Simulation summary

formula	space group	method	ΔE_f [eV/atom]
Al2BiLaO6	I4mm	RPA@r²SCAN	-2.97